When a vacuum-separated ZrO₂ (001) slab containing 8 cation planes and constructed from the non-centrosymmetric orthorhombic structure (space group Pca2_1) (1 O²⁻ relocated to the positive face from the negative face for every 53 Å², 1 by 2 surface cell, polar direction parallel to c) is calculated with r2SCAN+rVV10 (remark: not checked against measurements), the mean cation–anion bond length in cation layer 7 (numbered from the positively polarized face) is 2.139 angstrom and the mean cation–anion bond length in cation layer 8 (numbered from the positively polarized face) is 2.080 angstrom.
We ran r2SCAN+rVV10 on a vacuum-separated HfO₂ (101) slab containing 8 cation planes and constructed from the non-centrosymmetric orthorhombic structure (space group Pca2_1) (c as the polar axis, uptake of 4 H₂O per surface in a 36 Å² cell) (remark: not checked against measurements; it may have no barrier to the lower form; only metastable) and found that its mean cation–anion bond length in cation layer 7 (numbered from the positively polarized face) is 2.127 angstrom and its mean cation–anion bond length in cation layer 8 (numbered from the positively polarized face) is 2.123 angstrom.
When an unsupported 8-cation-layer Hf₀.₅Zr₀.₅O₂ (010) slab cleaved from the antipolar Pbca phase (indices based on a 10.0 × 5.2 × 5.1 Å unit cell, layered Hf/Zr ordering, bare surfaces) is calculated with r2SCAN+rVV10 (remark: not checked against measurements), the mean nearest-neighbor cation–anion distance in cation layer 7 from the face with higher E_vac is 2.132 angstrom and the mean nearest-neighbor cation–anion distance in cation layer 8 from the face with higher E_vac is 2.063 angstrom.